crystal & symmetry & case & method & remark & result \\
\hline
TiTa$_{2}$ & I4/mmm & hafnium replacing tantalum (Hf$_{\mathrm{Ta}}$), 1 in 18 & HSEsol & - & electronic DOS in a window of about ±0.4 eV centered on the Fermi energy 1.215 states/eV per atom \\
HfFe$_{4}$Pt & F$\bar{4}$3m & neutral platinum vacancy (V$_{\mathrm{Pt}}$), 24-atom cell & r2SCAN meta-GGA & doubtful & net spin magnetic moment per cell 38.28 Bohr magnetons \\
Cd$_{2}$Hg$_{4}$SeS$_{5}$ & P1 & - & SOGGA11 & - & mixing energy relative to CdHg$_{2}$Se$_{3}$ and CdHg$_{2}$S$_{3}$ in the Cc structure 3.940 meV/atom \\
Ca$_{3}$Pd$_{2}$ & P4/mbm & (100) surface, 15.4 Å film & GGA-PBEsol & doubtful & electronic DOS in a window of about ±0.2 eV centered on the Fermi energy 0.433 states/eV per atom \\
Mo2RhNi & Pmmm & - & HISS & - & computed bandgap 0.00 eV \\
Ca$_{2}$W$_{2}$N$_{5}$ & C2/m & (001) surface, 22.8 Å film & HSE06 hybrid DFT & - & WF 2.69 eV \\
SrCa$_{2}$Au$_{3}$ & P4/mmm & (110) surface, 5.1 Å film & HSE06 hybrid DFT & - & computed bandgap 0.00 eV \\
Si$_{5}$C$_{7}$ & Pm & neutral carbon vacancy (V$_{\mathrm{C}}$) (site 5 of 7), 24-atom cell, Si-rich & r²SCAN+D4 & - & formation enthalpy 1.94 eV \\
ScHfZn$_{2}$ & Fm$\bar{3}$m & - & GGA-PBEsol & without LO-TO splitting & maximum zone-center phonon frequency (no LO-TO splitting) 229 cm⁻¹ \\
ZrTa$_{2}$Nb$_{3}$ & P4/mmm & (110) surface, 4.7 Å film & r²SCAN+SOC & - & WF 4.40 eV \\
Ti2Mo3S10 & Cm & sheet, 1 layer & r2SCAN meta-GGA & doubtful: it includes the strain energy of another functional's geometry & formation energy from the elements -1.10 eV atom⁻¹ \\
Mg$_{14}$CuBi & P$\bar{6}$m2 & aluminum replacing magnesium (Al$_{\mathrm{Mg}}$) (next to 12 Mg), 2.38% Al & DFT-LDA & - & electronic DOS in a window of about ±0.4 eV centered on the Fermi energy 0.390 states/eV per atom \\